Simulation summary

1. Ru₃Co (space group P6̄m2): DFT (PBEsol) density of states within about 0.4 eV of the Fermi level 0.945 states/eV per atom, spin polarisation near the Fermi level -3.98 %, largest spin moment on one atom 1.195 μB
2. Mg₂ZnSi(010) (space group Amm2), slab thickness = 9.7 Å: MS-PBEl calculated band gap 0.00 eV
3. Rh₅CoAl₄(110) (space group P4/mmm), slab thickness = 4.2 Å: r2SCAN meta-GGA net moment 0.33 μB per atom
4. In₄GaP₄Sb (space group Cm), Se_P (site 2 of 4), on 1 of 12 sublattice sites: r2SCAN+D3(BJ) substitution energy 0.33 eV
5. Zr4RhGa (space group I422), (100) surface, 6.6 Å film: DFT-LDA work function 3.25 eV
6. Ti₂Pd₃(100) (space group Cmcm), slab thickness = 21.1 Å: HSE06 hybrid DFT (remark: doubtful: it includes the strain energy of another functional's geometry) surface energy 1.96 J/m²
7. La₃Ir₂PtSn₃(101̄0) (space group P6̄2m), slab thickness = 19.4 Å: HSE06 hybrid DFT density of states within about 0.2 eV of the Fermi level 0.399 states/eV per atom
8. BaCuMnSe₃ (space group Cmcm): r2SCAN meta-GGA density of states within about 0.4 eV of the Fermi level 0.479 states/eV per atom, spin polarisation near the Fermi level 70.78 %, largest spin moment on one atom 4.251 μB